Task: estimate the optB88-vdW//rev-vdW-DF2 result for CHCHC* dissociation into CHC* and CH* on I-precovered Rh(111) (4.0 I/nm²) (1.01 nm² cell) (remark: not checked against measurements).
Answer: reaction energy at infinite separation of the adsorbed species 0.34 eV

Task: estimate the rev-vdW-DF2//r²SCAN+rVV10 result for the reaction RuCpEt(CO)2 → Ru(C5H5)Et(CO)* + CO (RuCpEt(CO)2 = dicarbonyl(cyclopentadienyl)(ethyl)ruthenium) on amorphous TiO2 with 4.1×10¹⁴ OH/cm² (1.46 nm² cell) (remark: not checked against measurements; one patch of a glass that a learned potential made).
Answer: reaction energy from the separated reactants to the adsorbed products 0.95 eV, reaction energy including product desorption, relative to the separated reactants 1.22 eV and desorption energy of the gaseous by-product 0.27 eV